Computed values

DFT (r2SCAN) run on Lu2Ba3O5S (space group P4/mmm) finished: hole mass (in the ab plane) = 1.1 m_e
DFT (r2SCAN) run on Zn8Mg3Y (space group R3m) finished: unscreened plasma energy of free electrons = 4.55 eV, least unscreened plasma energy over polarisations = 4.27 eV, lowest plasmon = 12.29 eV, plasmonic quality −ε1/ε2 at 633 nm = 0.53, sunlight absorbed by an opaque piece = 26 %, daylight through a 10 nm film = 13 %
DFT (r2SCAN) run on Ni2Ti3Hf (space group Cmcm) finished: electrons per atom (filled shells, Hf 5d) = 3.3, band centre from the Fermi level (filled shells, Hf 5d) = -1.86 eV, electrons per atom (filled shells, Ti 3d) = 2.9, band centre from the Fermi level (filled shells, Ti 3d) = -1.52 eV, electrons per atom (filled shells, Ni 3d) = 8.8, band centre from the Fermi level (filled shells, Ni 3d) = -2.66 eV
DFT (r2SCAN) run on Zn2Mg4La (space group Cmmm) finished: volume = 22.7 Å³/atom